hybrid DFT (HSE06) gives BaSr2As2 in P-3m1 a mean electron effective mass of 0.63 m_e.